First-principles data

SevenNet-l3i5 (machine-learned potential) gives a neutral vacant N site (Va_N) in baddeleyite-type TaNO (24-atom cell, from the pure elements) an E_form of 3.09 eV. r²SCAN+D3(BJ) predicts that a neutral vacant Se site (Va_Se) (next to 3 Hf) in Hf3SnSe8 (P-3m1, #164) (36-atom cell, from the pure elements) has an E_form of 2.20 eV.